Computed values

Co5Zr4Sc [No. 123], (101) slab, 9.2 Å thick film; PBEsol; surface energy 2.28 J/m²
Ga5AlCu4Sc2 [No. 65]; r2SCAN; mean distance from Ga to its 8 nearest neighbours 2.537 Å
hexagonal ditantalum nitride [No. 162], (11-20) slab, 5.3 Å thick film; N12 (remark: doubtful: it includes the strain energy of another functional's geometry); surface energy 3.44 J/m²
Cu2SiS3 [No. 36], Sn substituting for Cu, 1 out of 12; LDA; calculated gap between filled and empty levels 0.000 eV
CoNbTe2 [No. 156], 2D slab, 1-layer slab; rVV10 (remark: doubtful); electron affinity 4.58 eV
Si7C [No. 6]; r2SCAN+SOC; density of states within about 0.4 eV of the Fermi level 0.071 states/eV per atom
Mo5Ta4 [No. 69]; r2SCAN; density of states within about 0.4 eV of the Fermi level 0.605 states/eV per atom
gamma′-trinickel aluminide, Nb substituting for Al, 1 out of 8; r2SCAN+rVV10 (remark: doubtful); net spin moment of the cell 5.266 μB